DFT results

Within harmonic transition-state theory on rev-vdW-DF2, the reaction CH2CHCH2* + O* → CH2CHCH* + OH* on the Co(0001) surface (remark: this method missed its lab check on barriers) is found to have a base-10 logarithm of the per-site forward rate constant in s⁻¹ at 200 °C and unit coverages of 2.2, a base-10 logarithm of the per-site forward rate constant in s⁻¹ at 300 °C and unit coverages of 4.1, a base-10 logarithm of the per-site forward rate constant in s⁻¹ at 400 °C and unit coverages of 5.4 and a lg(k_rev/s⁻¹) at 300 °C, site-normalised, unit coverages of 6.5.
Within harmonic transition-state theory on optB88-vdW//rev-vdW-DF2, the reaction CCN* → C2* + N* on Rh(111) (remark: the same calculation in rev-vdW-DF2 missed its lab check on barriers) is found to have a base-10 logarithm of the forward reaction rate constant in s⁻¹ at 200 °C of -11.2, a base-10 logarithm of the forward reaction rate constant in s⁻¹ at 300 °C of -7.2, a base-10 logarithm of the forward reaction rate constant in s⁻¹ at 400 °C of -4.3 and a lg(k_rev/s⁻¹) at 300 °C, site-normalised, unit coverages of -3.2.
Within harmonic transition-state theory on RPBE//rev-vdW-DF2, the reaction CH3CH* + O* → CH2CH* + OH* on the Ni(111) surface is found to have a base-10 logarithm of the per-site forward rate constant in s⁻¹ at 200 °C and unit coverages of -0.8, a base-10 logarithm of the per-site forward rate constant in s⁻¹ at 300 °C and unit coverages of 1.5, a base-10 logarithm of the per-site forward rate constant in s⁻¹ at 400 °C and unit coverages of 3.2 and a lg(k_rev/s⁻¹) at 300 °C, site-normalised, unit coverages of 4.4.
PF* → F* + P* on the Si-terminated (011) facet of RhSi (MnP structure type, axes b < a < c) was studied in harmonic transition-state theory on rev-vdW-DF2 (remark: this method missed its lab check on barriers), where its base-10 logarithm of the forward reaction rate constant in s⁻¹ at 200 °C equals 8.5, its base-10 logarithm of the forward reaction rate constant in s⁻¹ at 300 °C equals 9.2, its base-10 logarithm of the forward reaction rate constant in s⁻¹ at 400 °C equals 9.7 and its lg(k_rev/s⁻¹) at 300 °C, site-normalised, unit coverages equals -1.0.
Within harmonic transition-state theory on RPBE//rev-vdW-DF2, CHCHC* dissociation to CHCC* + H* over ε-TaN(10-11) with N termination (remark: a much lower path may exist) is found to have a base-10 logarithm of the forward reaction rate constant in s⁻¹ at 200 °C of -2.5, a base-10 logarithm of the forward reaction rate constant in s⁻¹ at 300 °C of 0.4, a base-10 logarithm of the forward reaction rate constant in s⁻¹ at 400 °C of 2.4 and a lg(k_rev/s⁻¹) at 300 °C, site-normalised, unit coverages of -4.7.
Within harmonic transition-state theory on r2SCAN+rVV10//rev-vdW-DF2, the reaction Co(acac)* + H* → Co* + Hacac* on Si-terminated CoSi2(111) (Hacac: acetylacetone (enol), acac: acetylacetonate) (remark: the same calculation in rev-vdW-DF2 missed its lab check on barriers) is found to have a base-10 logarithm of the per-site forward rate constant in s⁻¹ at 200 °C and unit coverages of 4.3, a base-10 logarithm of the per-site forward rate constant in s⁻¹ at 300 °C and unit coverages of 6.1, a base-10 logarithm of the per-site forward rate constant in s⁻¹ at 400 °C and unit coverages of 7.4 and a lg(k_rev/s⁻¹) at 300 °C, site-normalised, unit coverages of 9.4.
CH3C(CH2)OH(a) → CH3C(CH)OH(a) + H(a) on the Ru(0001) facet was studied in harmonic transition-state theory on r2SCAN+rVV10//rev-vdW-DF2 (remark: the same calculation in rev-vdW-DF2 missed its lab check on barriers), where its base-10 logarithm of the forward reaction rate constant in s⁻¹ at 200 °C equals 11.8, its base-10 logarithm of the forward reaction rate constant in s⁻¹ at 300 °C equals 12.0, its base-10 logarithm of the forward reaction rate constant in s⁻¹ at 400 °C equals 12.2, its lg(k_rev/s⁻¹) at 300 °C, site-normalised, unit coverages equals 7.1 and its common logarithm of the reaction probability per molecule striking the surface from the gas at 300 °C equals 0.0.
the reaction SiH3SiH2SiH2* → SiH3SiH2* + SiH2* on Si-terminated PtSi(011) (axes b < a < c) was studied in harmonic transition-state theory on RPBE//rev-vdW-DF2, where its base-10 logarithm of the forward reaction rate constant in s⁻¹ at 200 °C equals 3.4, its base-10 logarithm of the forward reaction rate constant in s⁻¹ at 300 °C equals 4.9, its base-10 logarithm of the forward reaction rate constant in s⁻¹ at 400 °C equals 6.0 and its lg(k_rev/s⁻¹) at 300 °C, site-normalised, unit coverages equals 3.0.
Within harmonic transition-state theory on optB88-vdW//rev-vdW-DF2, the reaction CH3CH2CH2CH3* → CH3CH2CH2CH2* + H* on Al/Rh-terminated RhAl(110) (remark: the same calculation in rev-vdW-DF2 missed its lab check on barriers) is found to have a base-10 logarithm of the forward reaction rate constant in s⁻¹ at 200 °C of 3.2, a base-10 logarithm of the forward reaction rate constant in s⁻¹ at 300 °C of 4.8, a base-10 logarithm of the forward reaction rate constant in s⁻¹ at 400 °C of 6.0, a lg(k_rev/s⁻¹) at 300 °C, site-normalised, unit coverages of 7.8 and a common logarithm of the reaction probability per molecule striking the surface from the gas at 300 °C of -6.2.
the elementary step SiF3N(CH3)2* → SiF2N(CH3)2* + F* over the silicon-terminated (021) facet of C49-phase TiSi2 (axis convention a < c < b) was studied in harmonic transition-state theory on RPBE//rev-vdW-DF2 (remark: DFT didn't follow the whole path; the reactant is unbound in this method, so this means little), where its base-10 logarithm of the forward reaction rate constant in s⁻¹ at 200 °C equals 1.8, its base-10 logarithm of the forward reaction rate constant in s⁻¹ at 300 °C equals 3.4 and its base-10 logarithm of the forward reaction rate constant in s⁻¹ at 400 °C equals 4.6.
Within harmonic transition-state theory on optB88-vdW//rev-vdW-DF2, MoO2(CH3)Cl* → MoO2Cl* + CH3* on Mo(321) (remark: the same calculation in rev-vdW-DF2 missed its lab check on barriers; the barrier may be too low, as DFT didn't follow the whole path) is found to have a base-10 logarithm of the forward reaction rate constant in s⁻¹ at 200 °C of 10.2, a base-10 logarithm of the forward reaction rate constant in s⁻¹ at 300 °C of 10.6, a base-10 logarithm of the forward reaction rate constant in s⁻¹ at 400 °C of 10.9 and a lg(k_rev/s⁻¹) at 300 °C, site-normalised, unit coverages of 4.4.
SiFI2(ads) → SiI2(ads) + F(ads) on Si-terminated IrSi(011) (axes b < a < c) was studied in harmonic transition-state theory on rev-vdW-DF2 (remark: this method missed its lab check on barriers), where its base-10 logarithm of the forward reaction rate constant in s⁻¹ at 200 °C equals 8.3, its base-10 logarithm of the forward reaction rate constant in s⁻¹ at 300 °C equals 9.1, its base-10 logarithm of the forward reaction rate constant in s⁻¹ at 400 °C equals 9.6 and its lg(k_rev/s⁻¹) at 300 °C, site-normalised, unit coverages equals 3.9.